r2SCAN+rVV10 run on amorphous InGaZnO4, reaction Ga-O + HBr → Ga-Br + H-O of one molecule with one Ga-O bond, at one 1.84 Å bond picked as typical, with the attacked Ga bonded to 4 O, and the leaving O to 2 Ga and 1 Zn at angles of 115° and 122° to the bond, before the molecule comes (remark: a learned potential made the glass) finished: Bader charge of the attacked Ga = 1.90 e, Bader charge of the leaving O = -1.29 e